Computed values

r2SCAN-D4//ωB97X-D3(BJ) gives the gas-phase dissociation SeCl(NH2) → Se(NH2) + Cl (remark: not checked against measurements) a ΔE_diss(0 K) of 2.60 eV.

CCSD(T)//ωB97X-D3(BJ) gives the gas-phase dissociative electron attachment e⁻ + C2F6 → C2F5⁻ + F (parent molecule: hexafluoroethane) (remark: not checked against measurements) a 0 K thermochemical limit for the reaction of 3.46 eV.

transition-state theory on r2SCAN+rVV10 (no better than guessing on published processes) gives the initial uptake of bis(ethylcyclopentadienyl)ruthenium after the inhibitor trimethoxy(phenyl)silane (100 Pa; a layer with a one-molecule gap in each cell wherever it stays) on bare TiN(100) versus amorphous Si3N4 with 4.3 NH2 and 4.3 NH per nm² (precursor at 10 Pa) (remark: this method missed its lab check on sticking probabilities; first steps on ideal surfaces, not a film's selectivity; one patch of a glass that a learned potential made; the limits are for a further step that takes 1 s or no time; the slab has a lower form; this approach missed its lab check on selectivity; uptake on Si3N4 is rough; uptake on TiN(100) is rough) a lower-bound log₁₀ uptake-rate ratio, TiN(100)/Si3N4, at 350 °C of 11.4 and a log10 of the TiN(100)/Si3N4 uptake rate ratio, upper limit, at 350 °C of 15.0.

LAK on r2SCAN geometries predicts that an O atom (bonded to 1 In, 1 Ga and 1 Zn; 2.98 Å from the defect) at an O vacancy holding one H (charge +1; as H on metal; the missing O was bonded to 1 In, 1 Ga and 1 Zn; nearest metals Zn at 2.0 Å, Ga at 2.0 Å, In at 2.5 Å, Ga at 2.7 Å and Ga at 3.1 Å) in amorphous form of InGaZnO4 (remark: such values missed their lab check; a learned potential made the glass) has an oxygen-17 quadrupolar coupling C_Q of -3.50 MHz.

DFT (r2SCAN) predicts that Cl substituting for Co at the coincidence interface of B20 CoSi(001) with Ti-terminated TiN(111) (one solute atom per 1.15 nm², matched at 6:15 surface cells, rotated by 0°, TiN strained by 1.5% and -2.4%) (remark: not checked against measurements; an idealized interface, with no sites tried inside the TiN; the host has moments that may be an artifact; the interface was relaxed in a higher electronic state; the solute relaxes over 1 Å off that site) has an E_seg,min (from a substitutional site in bulk CoSi, negative if bound) of -4.06 eV.

rev-vdW-DF2 predicts that solid Fe(C7H16N3)2(tmeda) (C7H16N3 has SMILES CC(C)[N-]N=NC(C)(C)C) (molecular crystal, space group C2/c, 2 formula units per primitive cell) (remark: this method missed its lab check on differences between like compounds; this functional's sublimation energies depend on the pseudopotentials) has a static sublimation energy without vibrational contributions of 148.5 kJ/mol, an approximate solid-to-gas enthalpy change at 298 K (static energy change − 2RT) of 143.5 kJ/mol, an intermolecular cohesive energy (molecules fixed in their crystal conformation) of 153.5 kJ/mol and a ΔE_intra (crystal conformation → relaxed gas-phase conformation) of -5.0 kJ/mol.

binary-encounter-Bethe (BEB) theory on Hartree-Fock orbitals with an ωB97M-V threshold gives gaseous Zn(MeCp)2 (name: bis(methylcyclopentadienyl)zinc) (remark: not checked against measurements) a k_ion (Maxwellian electrons, kBT = 2 eV) of 1.6e-15 m³/s, a k_ion (Maxwellian electrons, kBT = 3 eV) of 9.2e-15 m³/s, a k_ion (Maxwellian electrons, kBT = 5 eV) of 4.7e-14 m³/s and a k_ion (Maxwellian electrons, kBT = 10 eV) of 2.2e-13 m³/s.

hybrid DFT (HSE06) predicts that an arsenic-on-aluminum substitution (As(Al)) in α-alumina (space group No. 167) (remark: the host's gap may be too narrow) has a trap level Et − Ev (2+/0) of 3.69 eV, a trap depth Ec − Et (2+/0) of 4.42 eV, an acceptor ionization energy (0/−) of 6.05 eV, a trap depth Ec − Et (0/−) of 2.06 eV, a trap level Et − Ev (−/2−) of 6.41 eV and a trap depth Ec − Et (−/2−) of 1.70 eV.

rev-vdW-DF2//r2SCAN+rVV10 predicts that the reaction SiH3(NiPr2) → SiH2(NiPr2)* + H* (SiH3(NiPr2) = (diisopropylamino)silane) at a full inhibitor layer of (dimethylamino)trimethylsilane (bound by SiMe3(NMe2) → SiC5H14N* + ½ H2; 2.0 per nm²), less one molecule per cell, on clean Mo(110) surface (1.54 nm² cell) (remark: not checked against measurements; other bonds change too) has a ΔEr for forming the adsorbed products from the non-interacting reactants of -4.08 eV.

DLPNO-CCSD(T)/CBS//B3LYP-D4 plus ωB97M-V/SMD solvation with no outer waters predicts that the aqueous equilibrium [MoO3(OH)]⁻ + C3H6O3 ⇌ [MoO2(C3H4O3)(OH)(H2O)]⁻ (ligand, in any protonation state: L-lactate) (remark: not checked against measurements, and ωB97M-V/SMD's mean absolute error on binding constants is 8.1 log units) has a logarithmic equilibrium constant log K at 25 °C of 1.2.

r2SCAN-D4//PBE0-D3(BJ) gives the gas-phase reaction Hf(OMe)4 → HfH(OMe)3 + HCHO (remark: not checked against measurements; the saddle lies below the separated products) a ΔH^‡(298 K), single step of 231.5 kJ/mol.

ωB97M-V/SMD//B3LYP-D4 gives the aqueous cleavage of the Si-Cl bond of Si(SiH3)3-Cl (a cluster model of silicon after a halogen's etch) by water (helped by NH4⁺) (3 further explicit waters, etchant at 1 mol/L, direct path with no adduct) (remark: this method missed its lab check) an electronic energy of the reactant complex relative to the isolated reactants of -34.3 kJ/mol, an electronic energy of the transition state relative to the separated reactants (Si-O forms, Si-Cl breaks and H transfer) of -15.7 kJ/mol and an electronic energy change from the isolated reactants to the product complex of -44.7 kJ/mol.